MS-PBEl gives the (010) surface of PbCd3Se2Te2 (Amm2) (5.0 Å film) an E<sub>vac</sub> − E<sub>VBM</sub> of 5.07 eV.